{"formula": "cubic rubidium hexafluorotitanate", "sg": "#225", "xc": "HSE06", "density [g/cc]": 3.331, "mean nearest-neighbour distance [Å]": 2.142, "a [Å]": 8.722, "mean bond length between the Rb site and its 12 nearest neighbours [Å]": 3.100, "experimental value": "Rb2TiF6 (P-3m1): density = 3.6 g/cm³"}
{"formula": "orthorhombic InB3AsBi3", "sg": "#38", "xc": "r²SCAN", "density [g/cc]": 7.705, "mean nearest-neighbour distance [Å]": 2.303, "a [Å]": 3.979, "unit-cell edge length b [Å]": 8.008, "c-axis lattice parameter [Å]": 11.49, "mean bond length between the B site and its 4 nearest neighbours [Å]": 2.395}
{"formula": "Si4Sn3Ge", "sg": "P1", "xc": "HSE06", "density [g/cc]": 4.442, "mean nearest-neighbour distance [Å]": 2.456, "a [Å]": 5.889, "unit-cell edge length b [Å]": 5.892, "c-axis lattice parameter [Å]": 7.131, "average nearest-neighbor distance around Ge (CN = 4) [Å]": 2.547}
{"formula": "Li3As", "sg": "Pm-3n", "xc": "r²SCAN", "density [g/cc]": 2.728, "mean nearest-neighbour distance [Å]": 2.514, "a [Å]": 4.885, "mean bond length between the As site and its 12 nearest neighbours [Å]": 2.731, "experimental value": "Li3As (hexagonal, P63/mmc): density = 2.42 g/cm³ (calculated from crystal structure)"}
{"formula": "rhombohedral TlBa2AgI6", "sg": "#146", "xc": "r²SCAN", "density [g/cc]": 4.770, "mean nearest-neighbour distance [Å]": 3.202, "a [Å]": 8.451, "c-axis lattice parameter [Å]": 22.76, "mean bond length between the Ag site and its 6 nearest neighbours [Å]": 3.107}
{"formula": "cubic CuAt", "sg": "#216", "xc": "r²SCAN", "density [g/cc]": 7.472, "mean nearest-neighbour distance [Å]": 2.703, "a [Å]": 6.242, "mean bond length between the Cu site and its 4 nearest neighbours [Å]": 2.703}
{"formula": "Na2CdSnSe3S", "sg": "P1", "xc": "r²SCAN", "density [g/cc]": 3.841, "mean nearest-neighbour distance [Å]": 2.565, "a [Å]": 6.650, "unit-cell edge length b [Å]": 6.707, "c-axis lattice parameter [Å]": 7.035, "average nearest-neighbor distance around S (CN = 4) [Å]": 2.627}
{"formula": "tetragonal In2SeBr4", "sg": "#139", "xc": "HSE06", "density [g/cc]": 4.101, "mean nearest-neighbour distance [Å]": 2.846, "a [Å]": 7.630, "c-axis lattice parameter [Å]": 8.739, "average distance from the Br site to the atoms in its nearest-neighbour shell [Å]": 2.595}